DFT results

## W(110) surface with a 1/2 ML (2×1) oxygen overlayer in threefold sites, surface W atom (bonded to 2 O and 10 W; 1.1 Å below the surface's top heavy atom; one of 8 alike)
r2SCAN on r2SCAN+rVV10 geometries results
initial-state Bader charge of W (no core hole): 0.63 e
W Bader charge (core-hole state, incl. hole charge): 0.09 e

## Ir3Si (space group I4/mcm)
rev-vdW-DF2 results
volume: 13.9 A^3/atom

## bare C54-TiSi2(001), C atom (in C3H9Si; bonded to 3 H and Si; one of 2 alike) of reacted SiHMe3 (split into C3H9Si (on Si and Ti) and H (on Si and Ti)), coverage 0.64 per nm²
PBEsol ΔSCF on r2SCAN+rVV10 geometries results
remark: not checked against measurements; the thin slab distorts; the surface is metastable, as it has a lower form; other products may be lower
core-level C 1s binding-energy shift (relative to C bonded to 3 H and Si in gaseous SiHMe3, after adding the adsorbate-free surface's work function): -1.70 eV

## uncovered (0001) face of ruthenium, band of the B-F stretch of F bonded to B and Ru (one mode per cell) at the reacting site before the step F* + BF2* → BF3 (earlier: BF3 dissociates at its bond to F), 1.0 nm² cell
r2SCAN+rVV10 results
remark: such values missed their lab check in r2SCAN+rVV10
harmonic frequency: 980 cm-1

## electron-induced breakup of a free Te(SH) molecule into atomic tellurium, the SH⁺ cation and 2 outgoing electrons
CCSD(T)//ωB97X-D3(BJ) results
remark: not checked against measurements
0 K thermochemical limit for the reaction: 12.53 eV

## amorphous phase of In-Ga-Zn-O with 1:3:6 cation stoichiometry, O atom (bonded to 2 In and 1 Zn; to 1 In, 1 Ga and 1 Zn without the defect; 2.67 Å from the defect) at an O vacancy holding two H (charge 0; as two H on metals; the missing O was bonded to 1 Ga and 3 Zn; nearest metals Zn at 2.0 Å, Zn at 2.1 Å, Ga at 2.6 Å, Zn at 2.8 Å and Zn at 3.3 Å)
r2SCAN results
remark: such values missed their lab check; a learned potential made the glass
NQCC C_Q for ¹⁷O: 4.14 MHz
quadrupolar asymmetry parameter ηQ: 0.21

## Ca2GePd3 (space group R-3m), r2SCAN structure
HSE06 + Boltzmann transport with a constant mean free path results
remark: the same calculation in r2SCAN missed its lab check; a component's sign depends on the scattering that is assumed
normal Hall coefficient at 295 K (low field along a, negative for n-type conduction): -1.61 ×10⁻¹⁰ m³/C
normal Hall coefficient at 295 K in a weak magnetic field parallel to c (negative for n-type conduction): 1.72 ×10⁻¹⁰ m³/C
ordinary ⟨RH⟩ (295 K, B → 0, orientation average): -0.500 ×10⁻¹⁰ m³/C

## wurtzite-type AlN(0001) layer contacted on both sides by grounded TiN(110) electrodes, 8 cation planes thick, rock-salt TiN strained to fit the film, abrupt single-domain model
PBEsol on r2SCAN+rVV10 geometries results
remark: not checked against measurements; the electrode is strained by up to 6.0%
normal component of the electric field within the film (negative if directed against the polarisation): -7.9 MV/cm

## 2H-tungsten diselenide (space group P6_3/mmc), Mg interstitial
HSE06 results
closest magnesium–selenium distance, charge state +2: 2.59 Å
closest magnesium–selenium distance, charge state +1: 2.59 Å
closest magnesium–selenium distance, charge state 0: 2.59 Å

## amorphous Al2O3 on an amorphous InGaZn4O7 substrate, mean line of the regular Zn atoms inside the amorphous InGaZn4O7 in a stack
HSE06 ΔSCF results
remark: one small model of the interface
Zn 2p3/2 core-electron binding energy (CEBE) relative to Ev of amorphous InGaZn4O7, after one-point calibration to experiment: 1019.21 eV

## MoOI2* → MoI2* + O* on Mo(111)
harmonic transition-state theory on r2SCAN+rVV10//rev-vdW-DF2 results
remark: the same calculation in rev-vdW-DF2 missed its lab check on barriers; a bond is so stretched that an adsorbate may be little more than its pieces
decadic logarithm of the forward rate coefficient in s⁻¹ at 200 °C: 4.8
decadic logarithm of the forward rate coefficient in s⁻¹ at 300 °C: 6.2
decadic logarithm of the forward rate coefficient in s⁻¹ at 400 °C: 7.3

## the reaction Rh(EtCp)(chd)* → Rh(EtCp)* + chd* on Rh(211), chd: 1,3-cyclohexadiene
RPBE//rev-vdW-DF2 results
remark: DFT didn't follow the whole path
activation energy from the adsorbed reactant: 0.04 eV
apparent activation barrier, referenced to the gas-phase reactant: -0.41 eV

## monoclinic hafnia, Na substituting for Hf, net spin 3 μB at charge +2 and 2 μB at charge +1
HSE06 results
remark: the spin is unsure; the same atoms are lower as another defect; the host also self-traps holes; from an extrapolated curve; such barriers missed their lab check, and real ones can be far lower
Marcus barrier for hole capture in charge state +1: 0.15 eV

## S occupying Al sites at the (211) twin boundary of θ-CuAl2, one solute atom per 0.74 nm²
PBEsol results
remark: not checked against measurements
change in Griffith work of interfacial separation per solute atom (Rice-Wang, negative if embrittling), solute at the energetically preferred site on either fracture surface: -1.53 eV

## zinc blende GeSi, Na substituting for Si, with the pure elements as reservoirs
HSE06 results
remark: not converged with the cell's size; not checked against measurements
formation energy ΔEf with the Fermi level at the center of the bandgap: 3.48 eV
defect charge state q (EF at midgap): 0.00 e
formation energy (charge +1, Fermi level at VBM): 3.13 eV
formation energy (charge 0, Fermi level at VBM): 3.48 eV
formation energy (charge -2, Fermi level at VBM): 4.97 eV
formation energy (charge -3, Fermi level at VBM): 6.07 eV

## wurtzite Al0.83Sc0.17N with La on 16.7% of the cation sites, stress-free, one quasi-random Al32Sc8La8N48 cell, single domain
PBEsol results
remark: the same calculation in r2SCAN+rVV10 missed its lab check
piezoelectric strain constant d33: 18.1 pm/V
piezoelectric strain constant d31: -7.4 pm/V
piezoelectric strain constant d15: -9.6 pm/V
d33,f (clamped film, along c): 10.37 pm/V

## rutile GeO2 (space group P42/mnm), Si migration by the vacancy mechanism, path: the lowest for long-range travel along one line, on Ge's site, paired with a vacancy of Ge, charge -4
PBEsol results
remark: not checked against measurements
barrier height for migration: 2.63 eV

## wurtzite GaN:Ge with 18.8% cation-site substitution and 6.25% of cation sites vacant for charge compensation, stress-free, one quasi-random Ga36Ge9N48 cell
LDA results
remark: not checked against measurements
ε⊥^S (static, E ⊥ c): 9.98
low-frequency dielectric constant for E ∥ c, clamped cell: 11.07

## polar orthorhombic (Pca21) ZrO2 with Yb on 6.25% of the cation sites and compensating vacancies on 1.56% of the O sites, stress-free, one quasi-random Zr30Yb2O63 cell, single domain, axis 1 the long one and 3 along the polarization as counted from fluorite
LDA results
remark: not checked against measurements
stiffness coefficient C44: 80 GPa
stiffness coefficient C55: 81 GPa
stiffness coefficient C66: 116 GPa

## clean Cu(111) single-crystal surface, ordered monolayer of the amine C10H6F17N (R-NH2 → RNH2*, R = 1H,1H,2H,2H-perfluorodecyl), 3.64 molecules per nm², 2 per cell
optB88-vdW on rev-vdW-DF2 geometries results
remark: not checked against measurements; noisy by about 0.05 eV
work function Φ of the uncoated substrate: 5.06 eV

## NH2 on amorphous SiO2 with fluorine at 4.1 per nm², coverage 0.69 per nm², intact
rev-vdW-DF2//r2SCAN+rVV10 results
remark: not checked against measurements; one small patch, and a learned potential made the glass; the surface is metastable, as it has a lower form
adsorption energy E_ads (negative = exothermic): -0.44 eV

## TiO2(s) (space group P42/mnm), etch reaction TiO2(s) + 4 HCOOH(g) → Ti(HCOO)4(g) + 2 H2O(g)
RPBE//r2SCAN+rVV10 results
remark: only r2SCAN+rVV10 has a lab check's verdict
overall ΔE per removed atom: 0.65 eV

## reduced-density amorphous InGaZnO4 (ρ = 4.75 g cm⁻³), Zn atom (bonded to 4 O; 2.68 Å from the defect) at interstitial H (charge -1; as a hydroxyl; nearest metals Ga at 2.4 Å, In at 2.5 Å, Zn at 2.7 Å, In at 2.9 Å and In at 3.0 Å)
HSE06 on r2SCAN geometries results
remark: such values missed their lab check; a learned potential made the glass; metals trap two of the electrons, and in HSE06 such forms are almost never as stable as charge +1; the sign means little, as η is near 1
⁶⁷Zn NQCC (C_Q): 29.2 MHz

## nickel monosilicide (space group Pnma), random distribution of silicon vacancies, 12.0 per 100 lattice sites, or 24% of the Si sites
PBEsol results
remark: the lattice partly rebuilt itself on relaxing; a cell changed shape, which a film might not allow
minimum interatomic distance r_min for Si-Si pairs: 2.34 Å
minimum Si–Ni nearest-neighbor distance: 2.15 Å
minimum interatomic distance r_min for Ni-Ni pairs: 2.33 Å